Formula	Symmetry	System	Method	Remark	Result
potassium hexafluoroniobate(V) (KNbF6)	#225	-	SevenNet-0 (machine-learned potential)	-	lowest zone-centre optic mode frequency (negative when imaginary) 35.20 cm⁻¹
ordered Ge0.5Si0.5O2	#65	(001)-plane biaxial strain: -2%	r2SCAN	-	lowest zone-centre optic mode frequency (negative when imaginary) 189.3 cm⁻¹; mean κ_lat (T = 300 K) 65.44 W/m-K; average lattice thermal conductivity of the isotopically pure crystal at 300 K 69.56 W/m-K
LaCu4In	#216	(001)-plane biaxial strain: -1%	PET-OMat-S (machine-learned potential)	-	lowest zone-centre optic mode frequency (negative when imaginary) 99.80 cm⁻¹
Zr3Sc3Ru2Rh4	#139	-	r2SCAN	-	lowest zone-centre optic mode frequency (negative when imaginary) 88.67 cm⁻¹
TiIrZnAl	#216	-	PET-OMat-S (machine-learned potential)	-	lowest zone-centre optic mode frequency (negative when imaginary) 112.7 cm⁻¹; mean κ_lat (T = 300 K) 5.680 W/m-K; average lattice thermal conductivity of the isotopically pure crystal at 300 K 5.770 W/m-K
TaPd2	#139	-	MACE-MPA-0 (machine-learned potential)	-	lowest zone-centre optic mode frequency (negative when imaginary) 133.7 cm⁻¹
NbVW2	#65	-	MACE-MPA-0 (machine-learned potential)	-	lowest zone-centre optic mode frequency (negative when imaginary) 88.56 cm⁻¹
Li2TaBiO6	#146	(0001)-plane biaxial strain: +1.5%	PBEsol	-	lowest zone-centre optic mode frequency (negative when imaginary) 150.8 cm⁻¹; direction-averaged optical dielectric constant 6.184; mean long-wavelength refractive index 2.487; double refraction (ne − no) 0.096
ordered Rb0.5Li0.5GaS2	#82	(100) biaxial strain, ε∥ = +3%, ε⊥ = 0	HSE06	-	lowest zone-centre optic mode frequency (negative when imaginary) -86.49 cm⁻¹
Mn2CoAl	#99	-	HSE06	doubtful: it relaxed to a cell whose proportions differ from the given one's by over 8%	lowest zone-centre optic mode frequency (negative when imaginary) 139.7 cm⁻¹
InAl2P2As	#8	-	PET-OMAD-S (machine-learned potential)	-	lowest zone-centre optic mode frequency (negative when imaginary) 72.64 cm⁻¹; mean κ_lat (T = 300 K) 19.69 W/m-K; average lattice thermal conductivity of the isotopically pure crystal at 300 K 19.72 W/m-K
SrPdCu4	#187	-	r2SCAN	-	lowest zone-centre optic mode frequency (negative when imaginary) 78.18 cm⁻¹
SnPtS3Se	#8	+3% strain along the [001] axis, no transverse cell relaxation	rVV10	-	lowest zone-centre optic mode frequency (negative when imaginary) 84.63 cm⁻¹
PdAuIn2	#123	-	HSE06	-	lowest zone-centre optic mode frequency (negative when imaginary) 53.51 cm⁻¹
Zn2ScIn3O8	R-3m	-	r²SCAN+D3(BJ)-ATM	-	lowest zone-centre optic mode frequency (negative when imaginary) 78.25 cm⁻¹; direction-averaged optical dielectric constant 4.143; mean long-wavelength refractive index 2.035
Cs2LiSb	#216	-	PBEsol	-	lowest zone-centre optic mode frequency (negative when imaginary) 64.55 cm⁻¹; double refraction (ne − no) 0.000